Simulation summary

2H-BaNiO3 (space group P63/mmc) by the study of doping limits (r2SCAN, against HSE06's band edges) → n-type doping limit (E_CBM − EF) 0.02 eV
BaCu2O2 (space group I41/amd) by the study of doping limits (r2SCAN+rVV10, against HSE06's band edges) → n-type doping limit (E_CBM − EF) 0.94 eV
K3SbS3 (space group P213) by the study of doping limits (r2SCAN+rVV10, against HSE06's band edges) → n-type doping limit (E_CBM − EF) 0.60 eV
Ga2GeSiSe2 (space group R-3m) by the study of doping limits (r2SCAN+rVV10, against HSE06's band edges) → n-type doping limit (E_CBM − EF) -0.20 eV, p-type Fermi-level pinning energy above the valence-band maximum -0.85 eV
Sr4Cu(PO4)3 (space group I-42d, #122) by the study of doping limits (r2SCAN, against HSE06's band edges) → n-type doping limit (E_CBM − EF) 3.88 eV
LiTlMg2Zn4S8 (space group P-4, #81) by the study of doping limits (r2SCAN+rVV10, against HSE06's band edges) → n-type doping limit (E_CBM − EF) 0.87 eV, p-type Fermi-level pinning energy above the valence-band maximum 1.05 eV, doping limit (lesser of n-type and p-type) 0.87 eV
Ga4GeSb2Te (space group I-42m) by the study of doping limits (r2SCAN+rVV10, against HSE06's band edges) → n-type doping limit (E_CBM − EF) 0.57 eV, p-type Fermi-level pinning energy above the valence-band maximum -0.05 eV, larger of the n-type and p-type doping limits 0.57 eV
Cu2HgSiTe3Se (space group Cm, #8) by the study of doping limits (r2SCAN+rVV10, against HSE06's band edges) → n-type doping limit (E_CBM − EF) 0.30 eV, p-type Fermi-level pinning energy above the valence-band maximum -0.16 eV
RuOsSi4 (space group Cmce, #64) by the study of doping limits (r2SCAN, against HSE06's band edges) → n-type doping limit (E_CBM − EF) 0.11 eV, p-type Fermi-level pinning energy above the valence-band maximum -0.58 eV
ordered Ge0.125Si0.875 (space group R-3m, #166) by the study of doping limits (r2SCAN, against HSE06's band edges) → n-type doping limit (E_CBM − EF) -1.20 eV, p-type Fermi-level pinning energy above the valence-band maximum -1.44 eV
triclinic niobium trisulfide by the study of doping limits (r2SCAN+rVV10, against HSE06's band edges) → n-type doping limit (E_CBM − EF) -0.35 eV, p-type Fermi-level pinning energy above the valence-band maximum 0.04 eV, doping limit (lesser of n-type and p-type) -0.35 eV
SrLaInS4 (space group Pmc21, #26) by the study of doping limits (r2SCAN+rVV10, against HSE06's band edges) → n-type doping limit (E_CBM − EF) 0.70 eV, p-type Fermi-level pinning energy above the valence-band maximum 1.27 eV, doping limit (lesser of n-type and p-type) 0.70 eV
BaBiO2(IO3) (space group Cmc21, #36) by the study of doping limits (r2SCAN, against HSE06's band edges) → n-type doping limit (E_CBM − EF) 1.43 eV
MgInI3 (space group Pnma) by the study of doping limits (r2SCAN, against HSE06's band edges) → n-type doping limit (E_CBM − EF) 1.08 eV
In2SeS2 (space group R-3m) by the study of doping limits (r2SCAN+rVV10, against HSE06's band edges) → n-type doping limit (E_CBM − EF) -0.95 eV
Sn2GeSi (space group I-42d) by the study of doping limits (r2SCAN, against HSE06's band edges) → n-type doping limit (E_CBM − EF) -0.45 eV, p-type Fermi-level pinning energy above the valence-band maximum -1.11 eV
In2HfO5 (space group Pnma, #62) by the study of doping limits (r2SCAN, against HSE06's band edges) → n-type doping limit (E_CBM − EF) -0.51 eV, p-type Fermi-level pinning energy above the valence-band maximum 2.17 eV
MgGa2Te4 (space group R-3m, #166) by the study of doping limits (r2SCAN+rVV10, against HSE06's band edges) → n-type doping limit (E_CBM − EF) 0.10 eV, p-type Fermi-level pinning energy above the valence-band maximum -0.10 eV, doping limit (lesser of n-type and p-type) -0.10 eV
Cs2InBr5 (space group P4/mmm, #123) by the study of doping limits (r2SCAN+rVV10, against HSE06's band edges) → n-type doping limit (E_CBM − EF) -0.15 eV
KNaGa2O4 (space group I-4) by the study of doping limits (r2SCAN, against HSE06's band edges) → n-type doping limit (E_CBM − EF) -0.14 eV
Li2HoYTe4 (space group P2/m, #10) by the study of doping limits (r2SCAN+rVV10, against HSE06's band edges) → n-type doping limit (E_CBM − EF) -0.71 eV
Li6TaSb17O48 (space group C2, #5) by the study of doping limits (r2SCAN, against HSE06's band edges) → n-type doping limit (E_CBM − EF) -1.43 eV, p-type Fermi-level pinning energy above the valence-band maximum 1.55 eV
Mo3OS5 (space group Cm) by the study of doping limits (r2SCAN+rVV10, against HSE06's band edges) → n-type doping limit (E_CBM − EF) -0.91 eV
K2Sn2O3 (space group C2/m, #12) by the study of doping limits (r2SCAN+rVV10, against HSE06's band edges) → n-type doping limit (E_CBM − EF) -0.08 eV, p-type Fermi-level pinning energy above the valence-band maximum -0.86 eV
Cu6GeSi2S9 (space group Cc, #9) by the study of doping limits (r2SCAN, against HSE06's band edges) → n-type doping limit (E_CBM − EF) 0.76 eV
tetradymite-type Sb2Te2Se (space group R-3m) by the study of doping limits (r2SCAN+rVV10, against HSE06's band edges) → n-type doping limit (E_CBM − EF) 0.03 eV, p-type Fermi-level pinning energy above the valence-band maximum -0.56 eV
boron phosphide (space group P63mc, #186) by the study of doping limits (r2SCAN+rVV10, against HSE06's band edges) → n-type doping limit (E_CBM − EF) -0.65 eV, p-type Fermi-level pinning energy above the valence-band maximum -1.02 eV
Ag2SiTe2Se (space group Cmc21, #36) by the study of doping limits (r2SCAN+rVV10, against HSE06's band edges) → n-type doping limit (E_CBM − EF) 0.73 eV, p-type Fermi-level pinning energy above the valence-band maximum -0.08 eV, larger of the n-type and p-type doping limits 0.73 eV
CdSb2 (space group I4122, #98) by the study of doping limits (r2SCAN+rVV10, against HSE06's band edges) → n-type doping limit (E_CBM − EF) -0.65 eV, p-type Fermi-level pinning energy above the valence-band maximum 0.30 eV, doping limit (lesser of n-type and p-type) -0.65 eV
InGaN2 (space group P-4m2) by the study of doping limits (r2SCAN, against HSE06's band edges) → n-type doping limit (E_CBM − EF) -2.36 eV
Ga12SbAs2P9 (space group P31m) by the study of doping limits (r2SCAN+rVV10, against HSE06's band edges) → n-type doping limit (E_CBM − EF) -0.04 eV, p-type Fermi-level pinning energy above the valence-band maximum -0.96 eV
t-tellurium by the study of doping limits (r2SCAN+rVV10, against HSE06's band edges) → n-type doping limit (E_CBM − EF) -0.13 eV, p-type Fermi-level pinning energy above the valence-band maximum -0.62 eV, doping limit (lesser of n-type and p-type) -0.62 eV